Relaxed structures from a DFT study of the In vacancy at the P core of the perfect 60° dislocation in InP (F-43m)

They can include metastable forms and reference structures, such as a clean host or a free molecule. Learned potentials proposed many of the starting structures, and made any amorphous part.

The defect in the dipole's cell (In287P288, charge -1), relaxed in r2SCAN:
575
Lattice="19.6787 -20.5315 -0.9592 23.5939 20.5315 0.4259 0 0 16.707" pbc="T T T"
P 25.744 -0.469 -0.313
P 11.239 -0.671 -0.157
P 23.915 -3.846 -0.029
In 19.021 -2.97 -0.029
In 26.328 -2.987 -0.029
In 24.037 -16.69 0.145
P 21.701 -7.258 0.142
In 24.107 -6.409 0.114
P 16.674 -3.871 0.069
P 31.569 -3.553 0.108
P 21.56 -17.54 0.184
In 16.83 -16.684 0.248
P 24.158 -14.109 0.214
In 26.602 -13.27 0.229
In 19.359 -13.245 0.248
P 26.645 -10.672 0.209
In 21.781 -9.823 0.206
In 29.071 -9.785 0.242
P 29.082 -7.17 0.162
In 16.887 -6.416 0.217
In 31.511 -6.21 0.208
P 16.961 -14.129 0.319
P 19.378 -10.684 0.258
In 14.62 -9.855 0.38
P 14.535 -7.325 0.391
In 11.958 -3.089 0.43
In 34.205 -2.884 0.407
P 12.241 -10.717 0.514
In 9.769 -6.497 0.57
P 9.64 -3.983 0.618
P 42.191 -0.467 0.561
In 37.495 0.438 0.599
P 7.391 -7.316 0.724
P 35.017 -0.412 0.681
In 5.504 -2.911 0.808
P 38.018 2.959 0.751
In 33.453 4.058 0.926
In 35.86 7.298 0.871
P 6.424 -0.46 0.977
P 33.444 6.563 0.984
In 1.4 0.448 1.055
P 31.095 3.171 1.058
In 31.015 10.701 1.076
In 9.139 0.388 1.155
P 9.31 2.949 1.167
In 28.663 7.353 1.161
P 28.621 9.876 1.186
In 11.836 3.709 1.344
P 11.791 6.33 1.294
P 26.312 6.424 1.301
In 14.205 7.252 1.35
P 21.495 9.825 1.34
P 14.215 9.862 1.276
In 16.652 10.695 1.334
In 23.895 10.705 1.294
P 16.73 13.276 1.33
P 23.975 13.26 1.323
In 26.376 14.172 1.254
P 26.645 16.714 1.331
In 26.443 3.88 1.362
P 19.122 6.406 1.402
In 21.526 7.264 1.377
In 19.18 14.105 1.36
P 19.413 16.665 1.424
In 21.88 17.553 1.418
P 16.862 2.983 1.492
P 24.101 2.962 1.485
In 19.268 3.842 1.504
P 14.909 -0.507 1.639
P 29.309 -0.413 1.74
In 17.266 0.437 1.708
In 24.51 0.43 1.741
P 22.143 -0.458 1.767
In 22.642 -2.986 2.034
In 31.424 0.852 2.032
P 20.257 -3.846 2.076
P 27.664 -3.794 2.096
In 15.457 -3.003 2.135
In 30.109 -2.889 2.136
P 25.364 -7.244 2.215
In 20.475 -6.401 2.224
In 27.784 -6.373 2.233
P 17.964 -17.57 2.324
In 20.392 -16.666 2.271
P 20.537 -14.103 2.332
In 22.961 -13.248 2.302
P 22.993 -10.675 2.296
P 30.275 -10.7 2.345
In 25.414 -9.824 2.29
P 18.094 -7.271 2.304
P 32.726 -7.144 2.32
In 15.816 -13.24 2.417
In 18.189 -9.822 2.35
P 15.808 -10.7 2.455
In 13.332 -6.481 2.481
In 35.201 -6.378 2.456
P 13.169 -3.955 2.475
P 35.394 -3.8 2.502
In 11.029 -9.868 2.592
P 10.967 -7.351 2.632
In 37.919 -2.986 2.554
In 41.057 0.429 2.647
P 38.592 -0.483 2.678
In 6.28 -6.421 2.837
In 34.061 0.679 2.808
In 8.774 -3.146 2.863
In 36.963 3.919 2.852
P 37.02 6.445 2.941
P 6.372 -3.887 2.954
P 34.568 3.16 2.99
P 2.608 -0.436 3.107
In 5.157 0.417 3.054
In 32.261 7.378 3.084
P 32.212 9.889 3.148
P 5.539 2.978 3.206
In 29.918 4.043 3.159
P 29.871 6.551 3.235
In 8.035 3.776 3.261
P 8.124 6.373 3.288
In 27.449 10.732 3.288
P 27.48 13.267 3.344
P 9.589 -0.733 3.391
In 10.57 7.212 3.373
In 25.115 7.286 3.393
P 17.867 9.828 3.427
P 25.071 9.834 3.378
In 20.29 10.68 3.429
In 13.001 10.763 3.352
P 20.377 13.244 3.441
In 22.801 14.125 3.416
In 25.507 17.595 3.419
P 13.149 2.872 3.465
P 27.643 3.013 3.456
P 15.458 6.394 3.456
P 22.736 6.401 3.469
In 17.879 7.252 3.48
P 23.061 16.678 3.48
In 13.6 0.304 3.646
P 20.512 2.974 3.612
In 15.561 3.807 3.554
In 22.891 3.847 3.562
P 18.526 -0.444 3.838
In 20.903 0.431 3.826
In 28.063 0.503 3.79
P 25.741 -0.464 3.868
P 23.912 -3.842 4.148
In 19.023 -2.969 4.144
In 26.325 -2.983 4.148
P 16.675 -3.869 4.243
In 24.021 -16.689 4.346
P 21.699 -7.256 4.32
P 29.081 -7.18 4.338
In 24.105 -6.406 4.291
P 31.566 -3.559 4.284
P 21.555 -17.541 4.352
In 16.835 -16.685 4.422
P 24.155 -14.11 4.39
In 26.6 -13.279 4.419
In 19.36 -13.244 4.427
P 19.378 -10.682 4.436
P 26.643 -10.681 4.385
In 21.78 -9.823 4.383
In 29.071 -9.797 4.422
In 16.886 -6.412 4.39
In 31.509 -6.216 4.385
P 16.963 -14.13 4.493
In 14.616 -9.851 4.549
P 11.467 -0.683 4.53
P 14.53 -7.319 4.555
In 12.068 -3.138 4.633
In 34.202 -2.888 4.582
P 12.23 -10.697 4.661
P 42.209 -0.468 4.711
In 9.811 -6.619 4.779
In 37.494 0.436 4.77
P 7.398 -7.335 4.905
P 9.787 -4.133 4.921
P 35.015 -0.415 4.854
P 38.023 2.956 4.923
In 35.857 7.315 5.034
In 5.363 -2.93 5.073
In 33.454 4.061 5.098
In 1.423 0.447 5.194
P 31.098 3.17 5.231
P 33.444 6.566 5.154
P 6.073 -0.447 5.273
In 28.66 7.347 5.338
In 31.01 10.684 5.255
In 8.58 0.414 5.415
P 9.229 2.918 5.396
P 28.615 9.869 5.364
In 26.347 14.156 5.447
In 11.796 3.625 5.525
In 26.44 3.877 5.54
P 11.776 6.272 5.473
P 26.309 6.42 5.478
In 14.186 7.225 5.527
P 14.207 9.842 5.453
P 21.486 9.818 5.517
In 16.644 10.684 5.51
In 23.885 10.698 5.473
P 16.728 13.268 5.504
P 23.951 13.251 5.504
In 19.179 14.102 5.531
P 26.547 16.702 5.534
P 19.114 6.401 5.578
In 21.518 7.258 5.554
P 19.422 16.663 5.589
In 21.895 17.551 5.57
P 16.854 2.971 5.674
P 24.098 2.96 5.663
In 19.258 3.837 5.68
P 14.925 -0.526 5.825
P 29.312 -0.413 5.915
In 17.267 0.425 5.9
In 24.501 0.428 5.924
P 22.132 -0.457 5.958
In 22.638 -2.986 6.213
In 31.428 0.851 6.209
P 20.252 -3.842 6.256
P 27.663 -3.795 6.27
In 15.487 -3.003 6.333
In 30.109 -2.889 6.312
P 25.363 -7.245 6.389
In 20.471 -6.398 6.402
In 27.783 -6.374 6.407
P 17.966 -17.573 6.499
In 20.395 -16.674 6.456
P 20.537 -14.108 6.508
In 22.962 -13.254 6.487
P 22.992 -10.678 6.472
P 30.273 -10.718 6.522
In 18.185 -9.818 6.528
In 25.412 -9.826 6.466
P 18.088 -7.265 6.484
P 32.725 -7.153 6.495
In 15.817 -13.243 6.591
P 15.806 -10.704 6.624
In 35.2 -6.383 6.63
In 13.351 -6.511 6.673
P 13.221 -3.994 6.697
P 35.395 -3.805 6.673
In 37.921 -2.989 6.72
In 11.044 -9.923 6.781
P 11.001 -7.418 6.846
P 38.597 -0.486 6.844
In 41.064 0.425 6.804
In 6.278 -6.444 7.016
In 8.763 -3.173 7.046
In 34.067 0.679 6.982
In 36.965 3.918 7.02
P 6.364 -3.915 7.141
P 37.019 6.446 7.102
P 34.569 3.161 7.163
P 2.458 -0.434 7.324
In 29.917 4.033 7.333
In 32.259 7.362 7.26
P 32.214 9.87 7.323
In 4.931 0.453 7.363
P 5.498 2.985 7.413
P 29.869 6.54 7.41
P 9.496 -0.741 7.529
In 8.008 3.776 7.505
P 8.11 6.372 7.484
In 27.442 10.722 7.466
In 12.997 10.752 7.528
P 27.473 13.256 7.523
P 13.126 2.849 7.646
P 27.641 3.006 7.632
P 15.444 6.38 7.633
P 22.729 6.394 7.645
In 10.566 7.185 7.554
In 25.108 7.278 7.57
P 17.856 9.816 7.605
P 25.063 9.826 7.555
In 20.277 10.669 7.606
P 20.357 13.234 7.62
In 22.776 14.114 7.599
In 25.429 17.588 7.633
In 15.534 3.793 7.726
In 22.882 3.84 7.739
In 17.865 7.239 7.657
P 23.003 16.668 7.666
In 13.534 0.272 7.794
P 20.501 2.969 7.789
P 25.742 -0.469 8.044
P 18.491 -0.445 8.05
In 20.876 0.427 8.018
In 28.064 0.497 7.965
P 23.91 -3.846 8.325
In 19.028 -2.966 8.333
In 26.324 -2.988 8.325
P 16.684 -3.86 8.449
P 21.546 -17.54 8.544
P 21.695 -7.258 8.496
P 29.083 -7.176 8.51
In 24.103 -6.41 8.467
P 31.571 -3.556 8.458
In 16.834 -16.69 8.599
In 24.024 -16.687 8.575
P 24.153 -14.106 8.578
In 26.598 -13.269 8.614
In 19.36 -13.249 8.606
P 19.373 -10.685 8.613
P 26.642 -10.671 8.562
In 21.777 -9.825 8.56
In 29.071 -9.792 8.592
In 16.888 -6.407 8.579
In 31.511 -6.213 8.558
P 16.96 -14.132 8.671
In 14.626 -9.874 8.73
P 14.548 -7.347 8.742
P 11.381 -0.665 8.686
P 12.248 -10.742 8.843
In 12.021 -3.121 8.784
In 34.211 -2.885 8.756
P 42.145 -0.472 8.903
In 37.509 0.436 8.944
In 9.803 -6.641 8.953
P 35.027 -0.413 9.028
P 7.393 -7.364 9.078
P 9.767 -4.161 9.097
P 38.019 2.961 9.098
In 35.865 7.278 9.212
In 5.338 -2.947 9.258
In 33.453 4.052 9.274
P 33.444 6.555 9.33
In 1.33 0.461 9.421
P 31.096 3.162 9.406
In 31.009 10.659 9.429
P 6.005 -0.468 9.453
In 28.656 7.333 9.513
P 28.611 9.853 9.538
P 9.207 2.847 9.591
P 14.201 9.831 9.631
In 23.874 10.687 9.649
In 26.332 14.144 9.625
In 8.566 0.301 9.662
In 11.747 3.584 9.703
In 26.438 3.869 9.714
P 11.767 6.248 9.657
P 26.304 6.411 9.653
In 14.172 7.21 9.707
In 21.508 7.246 9.729
P 21.476 9.807 9.693
In 16.636 10.675 9.688
P 23.937 13.24 9.679
P 16.718 13.259 9.682
In 19.165 14.094 9.711
P 26.521 16.686 9.709
P 16.828 2.961 9.849
P 24.095 2.954 9.838
P 19.104 6.386 9.753
P 19.392 16.656 9.77
In 21.852 17.546 9.761
In 19.238 3.82 9.857
P 14.778 -0.511 10.09
P 22.134 -0.464 10.131
P 29.312 -0.417 10.09
In 17.164 0.408 10.094
In 24.502 0.423 10.099
P 20.253 -3.846 10.442
P 27.665 -3.797 10.446
In 22.639 -2.992 10.394
In 31.431 0.843 10.377
In 15.465 -2.974 10.519
In 30.111 -2.892 10.486
In 20.389 -16.676 10.644
In 25.413 -9.823 10.643
P 25.364 -7.243 10.566
In 20.472 -6.401 10.582
In 27.785 -6.375 10.582
P 17.958 -17.574 10.682
P 20.537 -14.109 10.689
In 22.961 -13.248 10.669
P 22.991 -10.674 10.65
P 30.274 -10.7 10.692
In 18.184 -9.821 10.708
P 18.089 -7.268 10.668
P 32.725 -7.144 10.67
In 15.815 -13.246 10.773
P 15.805 -10.706 10.816
In 13.345 -6.531 10.838
In 35.2 -6.378 10.808
P 13.213 -4.013 10.824
In 11.048 -9.964 10.948
P 35.393 -3.8 10.855
In 37.918 -2.986 10.91
P 11.008 -7.467 10.999
P 38.588 -0.484 11.034
In 41.053 0.425 11.015
In 6.262 -6.47 11.18
In 8.694 -3.167 11.181
In 34.07 0.677 11.156
In 36.964 3.915 11.204
P 6.309 -3.964 11.318
P 34.567 3.159 11.342
P 37.018 6.442 11.296
In 32.256 7.348 11.436
P 2.433 -0.442 11.497
In 29.916 4.025 11.509
P 32.211 9.855 11.501
In 4.94 0.401 11.601
P 5.537 2.951 11.599
P 29.864 6.531 11.587
In 27.431 10.701 11.637
P 8.117 6.359 11.653
In 10.555 7.207 11.72
In 25.102 7.267 11.744
P 25.052 9.812 11.729
In 12.999 10.763 11.7
P 27.458 13.228 11.693
P 27.639 3.002 11.808
In 8.088 3.733 11.759
P 15.441 6.371 11.81
P 22.723 6.385 11.819
In 17.862 7.231 11.831
P 17.854 9.81 11.781
In 20.274 10.664 11.783
P 20.352 13.228 11.796
In 22.77 14.109 11.776
P 22.985 16.662 11.842
In 25.405 17.59 11.806
P 9.066 -0.758 11.926
P 13.081 2.876 11.864
In 15.513 3.779 11.906
In 22.88 3.833 11.913
P 20.498 2.963 11.961
In 13.421 0.324 12.143
In 28.066 0.495 12.14
P 18.488 -0.452 12.201
P 25.745 -0.472 12.218
In 20.872 0.421 12.183
P 23.916 -3.847 12.503
In 19.015 -2.971 12.513
In 26.329 -2.989 12.501
In 24.107 -6.41 12.644
P 16.664 -3.86 12.624
P 31.569 -3.555 12.636
P 21.553 -17.546 12.723
In 24.032 -16.695 12.716
P 26.645 -10.672 12.739
In 21.78 -9.823 12.737
P 21.7 -7.258 12.674
P 29.083 -7.173 12.688
In 31.511 -6.211 12.736
In 16.83 -16.689 12.781
P 24.16 -14.109 12.752
In 26.609 -13.271 12.773
In 19.358 -13.247 12.782
P 19.377 -10.686 12.789
In 29.072 -9.788 12.767
In 16.878 -6.407 12.755
P 11.092 -0.855 12.799
P 16.96 -14.132 12.851
In 14.614 -9.857 12.915
P 14.529 -7.326 12.933
In 11.977 -3.28 12.907
In 34.205 -2.885 12.937
P 12.234 -10.72 13.046
In 9.797 -6.754 13.107
P 42.176 -0.469 13.099
In 37.495 0.436 13.131
P 7.373 -7.395 13.247
P 9.731 -4.292 13.162
P 35.016 -0.412 13.21
P 38.017 2.957 13.281
In 5.227 -2.914 13.389
In 35.86 7.296 13.402
P 6.157 -0.594 13.536
In 33.454 4.055 13.455
P 33.443 6.559 13.513
In 1.385 0.442 13.627
P 31.096 3.167 13.587
In 30.993 10.635 13.606
P 9.328 2.716 13.738
In 28.65 7.323 13.69
P 28.597 9.84 13.714
P 11.802 6.352 13.826
P 26.299 6.406 13.83
P 14.219 9.87 13.805
In 23.873 10.678 13.825
In 26.321 14.118 13.794
In 11.668 3.731 13.872
In 26.436 3.866 13.892
P 19.108 6.389 13.93
In 21.511 7.246 13.906
In 14.205 7.261 13.879
P 21.475 9.804 13.87
In 16.653 10.697 13.864
P 23.927 13.227 13.856
P 16.73 13.278 13.86
In 19.178 14.105 13.891
P 26.466 16.648 13.881
P 16.841 2.965 14.02
P 24.093 2.953 14.014
In 19.249 3.825 14.03
P 19.41 16.665 13.955
In 21.877 17.551 13.954
P 14.818 -0.51 14.248
In 17.203 0.415 14.247
P 22.137 -0.464 14.297
P 29.312 -0.415 14.269
In 24.504 0.422 14.271
P 20.256 -3.849 14.611
P 27.666 -3.796 14.625
In 22.641 -2.991 14.566
In 31.426 0.85 14.563
P 25.366 -7.243 14.744
In 15.431 -2.998 14.691
In 30.111 -2.89 14.665
P 9.969 -0.598 14.739
In 20.391 -16.672 14.812
In 22.962 -13.247 14.834
P 22.994 -10.674 14.826
In 25.415 -9.823 14.818
P 18.092 -7.271 14.836
P 32.728 -7.137 14.849
In 20.474 -6.403 14.756
In 27.787 -6.374 14.76
P 17.961 -17.572 14.86
P 20.538 -14.106 14.864
In 15.814 -13.242 14.949
P 30.276 -10.685 14.875
In 18.186 -9.822 14.881
P 15.806 -10.703 14.989
In 13.327 -6.491 15.032
In 35.203 -6.374 14.987
P 13.152 -3.966 15.039
P 35.395 -3.797 15.033
In 8.814 -2.975 15.109
In 37.92 -2.985 15.088
In 11.038 -9.916 15.157
P 10.983 -7.408 15.223
P 38.59 -0.482 15.213
In 41.055 0.427 15.191
In 6.305 -6.405 15.342
In 34.063 0.679 15.339
P 6.437 -3.88 15.382
In 36.962 3.917 15.383
P 34.566 3.161 15.522
P 37.018 6.444 15.475
In 5.131 0.384 15.596
In 32.258 7.362 15.619
P 2.554 -0.444 15.696
P 5.561 2.956 15.745
In 8.095 3.748 15.681
In 29.916 4.035 15.689
P 32.21 9.871 15.684
P 8.125 6.366 15.827
P 29.867 6.541 15.767
In 27.451 10.731 15.816
In 10.56 7.228 15.888
In 25.113 7.283 15.923
P 25.071 9.831 15.906
In 13.003 10.771 15.879
P 27.5 13.266 15.862
P 13.143 2.951 15.979
P 27.641 3.007 15.986
P 15.466 6.411 15.985
P 22.733 6.397 15.998
In 17.886 7.257 16.011
P 17.868 9.831 15.958
In 20.288 10.679 15.961
P 20.368 13.242 15.976
In 22.788 14.12 15.957
P 23.023 16.672 16.034
In 25.454 17.6 16.001
P 20.507 2.972 16.138
In 15.565 3.828 16.08
In 22.888 3.843 16.091
In 13.556 0.423 16.271
In 28.065 0.498 16.318
P 18.514 -0.448 16.36
In 20.893 0.429 16.351
